First-principles data

Crystal	Symmetry	System	Theory	Remark	Result
ruthenium metal	#194	under a constant hydrostatic pressure of 4 GPa, in tension along [2-1-10], other stresses relaxed, stress and strain counted from the hydrostatic state	r2SCAN meta-GGA	-	transverse strain (perpendicular to the load and to [0001], at 1% tensile strain) -0.3 %; transverse strain (perpendicular to the load and to [0001], at 2.5% tensile strain) -0.7 %; transverse strain (perpendicular to the load and to [0001], at 5% tensile strain) -1.3 %; transverse strain (perpendicular to the load and to [0001], at 7.5% tensile strain) -2.0 %; transverse strain (perpendicular to the load and to [0001], at 10% tensile strain) -2.7 %; transverse strain (perpendicular to the load and to [0001], at 12.5% tensile strain) -3.5 %
an isolated pair of neutral Mg and Ir atoms	-	lowest electronic state found, relative to the separate atoms	scalar-relativistic ωB97M-V	not checked against measurements; lacks spin-orbit coupling, which matters here	interaction energy (0.9 Å apart) 169.7 eV; interaction energy (1 Å apart) 106.9 eV; interaction energy (1.1 Å apart) 67.65 eV; interaction energy (1.2 Å apart) 43.33 eV; interaction energy (1.3 Å apart) 28.09 eV; interaction energy (1.4 Å apart) 18.20 eV